1. bare GaN(10-10), C atom (bonded to 3 H and C; one of 2 alike) of intact adsorbed iPrOH, coverage 1.01 per nm²: r2SCAN+rVV10 (remark: at best metastable, as a reacted form is lower) C–H bond length 1.09 Å, C–C bond length 1.51 Å, vertical position with respect to the top non-H surface atom prior to adsorption 3.1 Å
2. cubic perovskite STO, Ti-site Be: DD-RSH-CAM (remark: a further charge may be stable) upper limit of the stable charge-state range 2 e, lowest stable charge state -2 e
3. cubic carbon [#227], substitutional B dopant neighboring a substitutional Sn dopant, charge 0, spin 1/2, about C3v symmetry, nucleus: C with 3 C at 1.50 to 1.51 Å and 1 Sn at 1.89 Å, 3.16 Å from the atom with the most spin, mean of 3 alike: r2SCAN on HSE06 geometries (remark: in a test radical the isotropic part was over 25% off the all-electron value) A_iso(¹³C) 6.21 MHz, dipolar ¹³C hyperfine coupling constant T (A∥ = a_iso + 2T) 4.20 MHz
4. clean m-ZrO2(-111), N atom (bonded to N) of intact adsorbed N2O, coverage 0.75 per nm²: PBEsol ΔSCF on r2SCAN+rVV10 geometries (remark: not checked against measurements; less sure, as electrons probably drifted into a level that the hole pulls down) N 1s core-level shift with respect to N bound to another N in gaseous N2O -1.27 eV
5. SiH2Cl2 adsorbed on Si-terminated Mo3Si(110) precovered with 3.0 CO per nm², 1.35 nm² cell: r2SCAN+rVV10//rev-vdW-DF2 (remark: the same calculation in rev-vdW-DF2 missed its lab check on clean surfaces; an adsorbed state may be short-lived; it may split as it lands) energy of adsorption (negative = exothermic) -1.56 eV, adsorption energy difference from the bare surface (positive if weaker) 0.11 eV
6. single Cl atom + free-standing monolayer h-BN with a 6-atom, one-ring pore and 6 rim atoms each terminated by one H, at the transition state for passing through: r2SCAN+rVV10 (remark: within the noise) 3rd highest harmonic wavenumber of the guest with the sheet frozen 69 cm^-1
7. bixbyite In2O3 [Ia-3], Mg on In's site, charge -1, S6 symmetry, local vibrational mode: the only one, in a phonon gap: r2SCAN (remark: may lie within the host's longitudinal optical band) fractional contribution of the defect's magnesium atom to the kinetic energy of the mode 0.36, vibration angle of the defect's Mg atom from a ⟨111⟩ direction 1 °
8. amorphous gallium zinc oxide with an atomic Ga:Zn ratio of 1:5, Ga atom (bonded to 4 O at 1.83 to 1.86 Å) (the lower in coupling of 2 such), defect-free, quenched sample 4: r2SCAN (remark: such values missed their lab check; a learned potential made the glass) ⁷¹Ga quadrupole coupling C_Q (eQV_zz/h) -16.8 MHz, quadrupole asymmetry parameter η 0.68
9. m-hafnia, Hf-site Ba neighboring a vacancy on the O sublattice, on the O site with 3 Hf neighbours at a mean 2.08 Å, net spin 1 μB at charge +1 and 0 μB at charge 0: r2SCAN (remark: one charge is never the lowest (negative U); the host also self-traps holes; from an extrapolated curve; such barriers missed their lab check, and real ones can be far lower) classical hole capture barrier at charge 0 from the configuration coordinate diagram 0.12 eV, Marcus barrier for hole capture in charge state 0 0.17 eV
10. reaction of H3PO4(aq) with the low-k SiOCH model cluster Si(CH3)(OH)2-OSiH3 that cleaves the Si–O bond, 1 further explicit water, etchant at 1 mol/L, associative path: PBE0-D3(BJ)/SMD//B3LYP-D4 (remark: this method missed its lab check) Δ‡G at 25 °C (greatest increase from the reactants or any preceding local minimum) 90.6 kJ mol⁻¹, log₁₀(k_TST/s⁻¹) per bond (25 °C, [etchant] = 1 M) -3.1
11. surface reaction TiCl4* + SiCl3* → TiCl3* + SiCl4* on the mixed Si/Ti-terminated C54-TiSi2(131) surface (axes a < b < c): RPBE//rev-vdW-DF2 (remark: this method puts whole depositions too far uphill) ΔE_r (each adsorbed species calculated separately) 0.77 eV
12. Ni substituting for Cu at the Σ5 (310)[001] symmetric tilt grain boundary in θ-CuAl2, 1.1 solute atoms per nm²: r2SCAN (remark: may include another fault beside the boundary) d_min(Ni-Al) 2.32 Å, d_min(Ni-Cu) 2.37 Å, net atomic charge of the Ni solute from Bader analysis -3.03 e, expansion normal to the boundary relative to the clean boundary -0.02 Å